Computed values

Calculations on Ti2TaAl3 (Cmmm) with r2SCAN yield an E_form of -0.41 eV per atom. Calculations on orthorhombic ordered TiCl1.5Br1.5 (Amm2, #38) with vdW-DF3-opt1 (remark: doubtful: it includes the strain energy of another functional's geometry) yield an E_form of -1.72 eV per atom. Calculations on Ag4CuIn3 (P3m1) with r2SCAN yield an E_form of 0.06 eV per atom. With HSE06+D3(BJ), we obtain for C18H14O2S2 (P-1) (remark: doubtful: it includes the strain energy of another functional's geometry) an E_form of -0.05 eV per atom. Calculations on tetragonal FeIr4Zn2Sn (P4/mmm, #123) with LDA yield an E_form of -0.09 eV per atom. Calculations on Bi5As4Te (Immm) with PBEsol yield an E_form of -0.01 eV per atom. With r2SCAN, we obtain for Ba4Fe (Pm-3m) an E_form of 0.29 eV per atom. Calculations on monoclinic TaF3Br (C2/m, #12) with SevenNet-0+D3(BJ) (machine-learned potential) (remark: doubtful: it relaxed to a cell whose proportions differ from the given one's by over 8%) yield an E_form of -2.44 eV per atom.